According to HSE06, Gd3ScN (Pm-3m) has a magnetic moment of 4.9 μ_B/atom.
At the WC level, RuAg3 (P-6m2) (remark: doubtful) shows a magnetic moment of 0.2 μ_B/atom.
At the PBEsol level, La2Co5PtAl4 (Cmmm) shows a magnetic moment of 0.0 μ_B/atom.
According to r²SCAN+rVV10, Ca2FeO2F2 (I4/mmm) has a magnetic moment of 0.5 μ_B/atom.